DFT results

an As dangling bond (backed by three Ga) near the interface of HfO2 on GaAs(110), 1.2 Å into the GaAs from interface 2, the lower (110) face of GaAs against HfO2, total charge +1, reaction: As-H + H in a bond of the channel → bare As + H2 by HSE06 (remark: one path at one site in one model; the bonds that change differ from those named; the H2 is bound to the site; a lower spin state wasn't relaxed; not checked against measurements) -> E_initial w.r.t. isolated dangling bond (q = 0) + H2(g) + hole at the GaAs VB edge -1.21 eV